{"formula": "missing O atom near the interface of amorphous Al2O3 with amorphous InGaZnO4", "case": "distance to interface 2 = 6.6 Å, in a-InGaZnO4, nearest neighbors 2 × Ga, 1 × In, 1 × Zn", "xc": "TASK", "remark": "one site in one model; the glass itself may hold the carrier; includes a wider rearrangement of the stack; not converged with the cell's size; a lower structure may be missing; the same calculation in HSE06 missed its lab check", "transition level above valence band of amorphous InGaZnO4 (+2/0) [eV]": 1.94}